Computed values

At the DFT (r2SCAN) level, the F-doped (11$\bar{2}$1)[1$\bar{1}$00] symmetric tilt GB in hcp Ru (one solute atom per 0.84 nm²) (remark: this method missed its lab check) shows an E$_{seg}$,min (from a bulk Ru substitutional site, negative if bound) of -1.14 eV.